{"formula": "rhombohedral AlBN2", "sg": "#160", "xc": "r2SCAN meta-GGA", "a-axis lattice constant [Å]": 2.848, "cell length c [Å]": 27.90, "volumetric mass density [g/cm^3]": 3.347, "mean nearest-neighbor separation [Å]": 1.653, "min. N–1NN distance [Å]": 1.520, "distance from N to its farthest first-shell neighbor [Å]": 1.875}
{"formula": "trigonal MgLaNi2P2", "sg": "#164", "xc": "MACE-MPA-0 (machine-learned potential)", "stiffness matrix element C44 [GPa]": 48.75, "Poisson's ratio (Hill)": 0.280, "longitudinal wave velocity of the polycrystalline aggregate [km/s]": 5.160, "speed of sound (shear waves, polycrystal) [km/s]": 2.852, "Debye characteristic temperature from elastic data [K]": 371.7}
{"formula": "orthorhombic RuPtAl2", "sg": "#47", "xc": "mBEEF", "cell volume per atom [Å^3/atom]": 13.4}
{"formula": "orthorhombic BeZn3S2Se2", "sg": "#35", "case": "+1% equibiaxial strain in (001)", "xc": "AM05", "computed Eg^dir [eV]": 2.128}
{"formula": "cubic Ti3Sn", "sg": "#221", "case": "uniaxial strain ∥ [111]: -0.5%", "xc": "PET-MAD-S 1.6 (machine-learned potential)", "remark": "without LO-TO splitting", "highest phonon wavenumber at q = 0 (without LO–TO splitting) [cm-1]": 256}
{"formula": "Sn3Si5", "sg": "P-43m", "xc": "PET-OMat-S (machine-learned potential)", "formation enthalpy [eV/atom]": 0.15}
{"formula": "NbTi3C4", "sg": "Pmmm", "xc": "MACE-MPA-0 (machine-learned potential)", "formation enthalpy [eV/atom]": -0.82}
{"formula": "rhombohedral InGeTe", "sg": "#166", "xc": "DFT-LDA", "cell volume per atom [Å^3/atom]": 30.0}
{"formula": "beta-SrCN2", "xc": "DFT (PBEsol)", "remark": "doubtful: two programs disagree under PBEsol", "c-axis coefficient of thermal expansion (CTE) at room temperature [10⁻⁶/K]": -1.457}
{"formula": "cubic CsPd2H", "sg": "#227", "xc": "rSCAN", "computed bandgap [eV]": 1.08}
{"formula": "La2Ag3NiAl2", "sg": "P3m1", "xc": "DFT (PBEsol)", "lowest Γ-point phonon frequency excluding acoustic modes (imaginary reported as negative) [cm-1]": 53.56, "ab-plane electron-phonon resistivity at room temperature [micro-ohm cm]": 31.91, "c-axis electron-phonon resistivity at room temperature [micro-ohm cm]": 155.6, "electron-phonon coupling constant λ": 0.615, "conduction-electron mean free path at room temperature [nm]": 4.243}
{"formula": "tetragonal HfTi2InB", "sg": "#123", "xc": "HSE06 hybrid DFT", "stiffness matrix element C33 [GPa]": 334.5, "stiffness matrix element C44 [GPa]": 83.18, "Poisson's ratio (Hill)": 0.195, "longitudinal wave velocity of the polycrystalline aggregate [km/s]": 5.965, "speed of sound (shear waves, polycrystal) [km/s]": 3.672, "Debye characteristic temperature from elastic data [K]": 468.4}
{"formula": "trigonal Li4Se3S", "sg": "#156", "xc": "r2SCAN meta-GGA", "computed Eg^dir [eV]": 0.678}
{"formula": "tetragonal LaFe2SiP", "sg": "#107", "xc": "vdW-DF2", "density of states within about 0.2 eV of the Fermi energy [states/eV per atom]": 0.620}
{"formula": "monoclinic HfZrS2Se2", "sg": "#12", "case": "constrained to the HfVS2Se2 lattice", "xc": "rev-vdW-DF2", "density of states within about 0.2 eV of the Fermi energy [states/eV per atom]": 0.084}
{"formula": "monoclinic Rb2SiGeH6", "sg": "#6", "xc": "DFT (PBEsol)", "harmonic mean of the directional hole effective masses [m0]": 1.353, "arithmetic mean of the Voigt and Reuss shear moduli [GPa]": 7.57, "E_VRH [GPa]": 19.11, "highest Gamma-point phonon wavenumber of the calculated cell [cm-1]": 1863, "energy of mixing ΔE_mix (reference states: RbSiH3 and RbGeH3, both in space group P21/m) [meV per atom]": 0.384, "Poisson's ratio (Hill)": 0.262}